Calculated properties

Within HSE06 ΔSCF on r2SCAN+rVV10 geometries, a Sb atom (in a molecule with no bond to the surface; bonded to 3 O) of intact adsorbed Sb(OEt)3 on α-cristobalite SiO₂(101) with 4.9 Q³ silanols/nm² (adsorbed at a surface density of 0.61 × 10¹⁴ per cm²) (remark: its lab check passed, but had no case like this; its calibration, in a metal, may not carry over; less sure, as electrons probably drifted into a level that the hole pulls down) is found to have a Sb 3d5/2 BE (vs. E_vac of the adsorbate-free surface, one-point calibration to experiment) of 536.07 eV.